Calculated properties

1. InMo4Se8 [F-43m]: r²SCAN mean Bader basin volume (In) 19.7 Å³, mean Bader basin volume (Mo) 14.5 Å³, mean Bader basin volume (Se) 25.4 Å³
2. La4IrGe3 [Pmm2]: r²SCAN mean Bader basin volume (La) 24.6 Å³, mean Bader basin volume (Ir) 29.6 Å³, mean Bader basin volume (Ge) 27.5 Å³
3. C10H15LiO2S [P-1]: r2SCAN+rVV10 elastic constant (C44) 6.3 GPa, elastic constant (C55) 8.5 GPa, elastic constant (C66) 4.2 GPa, elastic constant (C14) 0.2 GPa, elastic constant (C15) 7.5 GPa, elastic constant (C16) -0.1 GPa
4. C2Co3O10Se2 [C2/m]: r2SCAN+U shifted to the HSE06 gap refractive index at long wavelengths 1.86, electronic permittivity 3.45, refractive index at 589 nm 1.90, birefringence at long wavelengths 0.159, birefringence at 589 nm 0.173, Abbe number 30
5. Sr2CaAl2As4 [C2/m]: r2SCAN+rVV10 hole mass (at 9° from c) 0.30 m_e, hole mass (along b) 1.0 m_e, hole mass (at 9° from the normal to the bc plane) 1.1 m_e
6. Cl12Ti2Tl5 [C2]: r2SCAN+U+rVV10 energy of formation -1.4 eV/atom
7. CoNi4 [I4/m]: r²SCAN (remark: metallic, and in good metals electrons carry most of the heat) bulk over shear modulus 2.19, longitudinal sound speed 6.18 km/s, transverse sound speed 3.29 km/s, mean sound speed 3.67 km/s, Debye temperature 499 K, minimum lattice thermal conductivity 1.5 W/(m K)
8. Cs2NaYbBr6 [Fm-3m]: HSE06 calculated band gap 2.6 eV
9. InRb3Se3 [C2/m]: r2SCAN+rVV10 mean Bader basin volume (Rb) 30.3 Å³, mean Bader basin volume (In) 21.1 Å³, mean Bader basin volume (Se) 46.3 Å³
10. InPd2Pt6 [C2/m]: r²SCAN plasma frequency 5.76 eV, rms Fermi velocity 4.06 ×10⁵ m/s, resistivity times mean free path 6.94 ×10⁻¹⁶ Ω m², lowest plasma frequency 5.06 eV, highest plasma frequency 6.38 eV, resistivity times mean free path along best axis 5.63 ×10⁻¹⁶ Ω m²
11. C11H15Cl2NO2 [P21]: r2SCAN+rVV10 field gradient Vzz (N) 2.07 ×10²¹ V/m², field gradient's asymmetry (N) 0.44, quadrupole coupling size (N) 1.02 MHz, highest NQR line (N) 0.878 MHz
12. Ir2RuY5 [Pbam]: r²SCAN interband ε2 (3 eV) 16, interband ε2 (5 eV) 7.0